Crystal  Symmetry  Case  Theory  Result
hexagonal MoSeTe  P6_3mc  -  PBE+D3(BJ)  formation enthalpy -0.45 eV/atom
trigonal HfSnS4  P-3m1  -  GLLB-SC  average electron effective mass 0.48 m0
BiGaO3  P63/mmc  -  LAK  average electron effective mass 0.34 m0
TaMoSe4  -  free-standing 2D crystal  PBEsol  average nearest-neighbor distance 2.542 Å; thickness between the outermost atoms 3.338 Å; unit-cell edge length a 3.352 Å; lattice parameter b 5.814 Å; mean Ta-site bond distance (CN = 6) 2.566 Å
rhombohedral CdZnTe2  R3m  -  PET-MAD-S 1.6 (machine-learned potential)  volume 31.8 Å3/atom
Ca2ScVO6  P21/c  -  PBE  formation enthalpy -2.91 eV/atom
rhombohedral Cd2SeTe  R3m  -  r²SCAN+D3(BJ)  volume 31.3 Å3/atom
hexagonal Li8GeO6  P6_3cm  uniaxial strain ε = +1.5% along [1-100]  LDA  mean ε_trans -0.358 %